DFT results

Calculations on EuTa₂WS₆ (europium tantalum tungsten sulfide) (No. 38) (temperature: 300) with r2SCAN yield a τ_4ph⁻¹/τ_tot⁻¹ for heat-carrying modes (r2SCAN-BTE, T = 300 K) of 7.6 % and a phonon mean free path at 50% cumulative lattice thermal conductivity at room temperature (BTE, r2SCAN) of 44.8 nm.
With r2SCAN, we obtain for full-Heusler Ru₂TiSi an atomic volume of 13.2 A^3/atom.
With r2SCAN+rVV10, we obtain for Be2 H1 P1 (No. 26) a shear modulus G of 59 GPa and a Young's modulus E of 142 GPa.
With r2SCAN, we obtain for HoCo₂B₂ (holmium cobalt boride) (No. 139) a ρ_calc of 8.77 g/cc, a formation energy with respect to competing phases of -43 meV per atom and a density of states at the Fermi level of 0.28 per eV per atom.
Calculations on the (22-43) surface of Sr3LaTiNb3O12 (R-3m) with r2SCAN yield a surface energy of 1.38 J/m².
With HSE06, we obtain for PbTh₃O₈ (lead thorium oxide) (No. 125) an atomic volume of 14.3 A^3/atom.
With a model fitted to full electron-phonon transport (PBEsol, on bands fitted to HSE06's), we obtain for N2S4O2 (P-1) a maximum p-type power factor (direction-averaged, from a model fitted to full matrix elements) of 0.6 μW/(cm K²).
Calculations on Ni₂Cu₃Be₄Ga intermetallic (No. 123) (spin-orbit: if heavy) with r2SCAN yield an electrical resistivity due to phonon scattering at room temperature along the least resistive direction of 6.45 μΩ·cm, a ratio of the largest to the smallest principal resistivity of 1.36, a phonon-limited resistivity at 77 K from the Ziman formula (r2SCAN, including any spin-orbit correction) of 0.89 μΩ·cm, a d ln ρe-ph/dT at room temperature (r2SCAN, SOC-corrected where applicable) of 0.401 % per K, a Drude relaxation time at room temperature (r2SCAN, with any spin-orbit correction) of 13.2 fs and an ωp (r2SCAN + SOC correction, if any) of 7.23 eV.
Calculations on B3 lithium chloride with HSE06 yield a calculated band gap of 7.38 eV. Experiment gives LiCl (NaCl structure, Fm-3m) a band gap of 9.5 eV (approximate value).
Calculations on K₂LiVO₄ (potassium lithium vanadium oxide) (No. 14) (temperature: 300) with r2SCAN yield a lattice thermal conductivity along the most conductive direction at room temperature (BTE, r2SCAN) of 0.86 W/mK, an isotopically pure average lattice thermal conductivity at room temperature (r2SCAN, BTE) of 0.78 W/mK, a τ_4ph⁻¹/τ_tot⁻¹ for heat-carrying modes (r2SCAN-BTE, T = 300 K) of 29.0 %, a phonon mean free path at 50% cumulative lattice thermal conductivity at room temperature (BTE, r2SCAN) of 2.4 nm, a lattice thermal conductivity along the a axis at room temperature from the Boltzmann transport equation with r2SCAN of 0.85 W/mK and a κ_lat,b (300 K, BTE, r2SCAN) of 0.86 W/mK.
Calculations on CuAu₂NbTe₄ (copper gold niobium telluride) (No. 111) (temperature: 300) with r2SCAN yield a κL along c at room temperature (r2SCAN-BTE) of 2.59 W/mK.
Calculations on Sn3GeTe4 (R3m) (temperature: 600, bands: hse06, carriers: electrons, doping: 19) with perturbation theory (r2SCAN) yield a clamped-ion permittivity ε∞ used for AMSET transport calculations of 35.5.
Calculations on AgZn3 (Pmm2) with r2SCAN yield a ΔHf of -0.03 eV/atom. In experiments on AgZn3 (P63/mmc), the formation enthalpy is -21.8 kJ/mol, or -0.0564 eV/atom (298 K).
Calculations on Cs1 F4 O2 Rb1 W1 (No. 40) (temperature: 300) with Boltzmann equation in r2SCAN yield a r2SCAN Boltzmann-equation mean phonon linewidth relative to frequency at room temperature of 8.30 %.
With r2SCAN, we obtain for GaAl2BO6 (Pna21) a magnetization M of 0.00 μB per atom.
Calculations on Al1 Ge1 O6 Ta1 (No. 102) (temperature: 300) with Boltzmann equation in PET-MAD, on a structure that the potential relaxed and DFT didn't yield an off-diagonal share of the lattice thermal conductivity at room temperature in an MLIP-based BTE calculation of 4.06 %, a 4-phonon scattering normalised by total scattering for heat-transporting modes at room temperature (phonon Boltzmann equation, MLFF) of 2.9 %, a mean free path above which phonons carry half of the heat at room temperature (Boltzmann transport, machine-learned potential) of 52.1 nm, an a-axis lattice thermal conductivity at room temperature (BTE, machine-learned potential) of 12.78 W/mK, a lattice thermal conductivity along the b axis at room temperature from the Boltzmann transport equation with a machine-learning potential of 12.78 W/mK and a lattice contribution to the c-axis thermal conductivity at room temperature from Boltzmann transport theory with a machine learning potential (MLP) of 10.62 W/mK.